{"compound": "Ba2F2ClI", "space_group": "P4mm, no. 99", "system": "uniaxially strained by -1% along [110]", "method": "PET-OMat-S (machine-learned potential)", "volume [A^3/atom]": 28.5}
{"compound": "TaSbS8", "space_group": "P422", "method": "GGA-PBE", "formation energy [eV/atom]": -0.22}
{"compound": "Mn6IrPd", "space_group": "P-6m2", "system": "+0.8% uniaxial strain along [0001]", "method": "GGA-PBE", "density of states within about 0.2 eV of the Fermi energy [states/eV per atom]": 0.792, "strain energy [meV per atom]": 1.143, "applied uniaxial stress (σ > 0 for tension) [GPa]": 3.598}
{"compound": "PbFCl", "space_group": "F-43m", "method": "LDA", "lowest zone-centre optic mode frequency (negative when imaginary) [cm-1]": 51.81, "mean electronic dielectric constant ε∞": 4.224, "mean long-wavelength refractive index": 2.055, "ne − no": 0.000, "measured": "PbFCl (matlockite, P4/nmm): refractive index 2.1 (at 589 nm)"}
{"compound": "high quartz (SiO2)", "method": "LDA", "conduction-band effective mass [m0]": 0.53, "measured": "SiO2 (amorphous): electron mass 0.5 m_e (film, tunnelling effective mass, thermally grown thin oxide, Fowler-Nordheim tunnelling)"}
{"compound": "SrZrO3", "space_group": "Amm2, no. 38", "method": "GGA-PBEsol", "remark": "without LO-TO splitting", "highest Γ-point phonon frequency [cm-1]": 563}
{"compound": "Ni2WSn", "space_group": "Fm-3m", "method": "SevenNet-l3i5 (machine-learned potential)", "formation energy [eV/atom]": 0.12}
{"compound": "WMo3Se2Te6", "space_group": "Imm2, no. 44", "system": "shear strain of +2.25% between the [001] and [100] directions", "method": "r2SCAN+rVV10", "remark": "doubtful", "hole effective mass (harmonic mean over directions) [m0]": 0.733}
{"compound": "Ga3AlSbPAs2", "space_group": "Pm, no. 6", "system": "+0.75% equibiaxial strain in (001)", "method": "GGA-PBEsol", "remark": "doubtful", "hole effective mass (harmonic mean over directions) [m0]": 0.290}
{"compound": "Ta3WC4", "space_group": "R-3m", "system": "+1% uniaxial strain along [0001]", "method": "GGA-PBEsol", "density of states within about 0.2 eV of the Fermi energy [states/eV per atom]": 0.341, "strain energy [meV per atom]": 1.512, "applied uniaxial stress (σ > 0 for tension) [GPa]": 4.487}
{"compound": "MgHfO3", "space_group": "I4/mcm, no. 140", "method": "GGA-PBE", "volume [A^3/atom]": 12.4}
{"compound": "open-framework Si (Si24)", "space_group": "Cmcm", "system": "-0.75% biaxial strain in the (001) plane", "method": "SCC-DFTB (tight binding)", "lowest zone-centre optic mode frequency (negative when imaginary) [cm-1]": 61.98}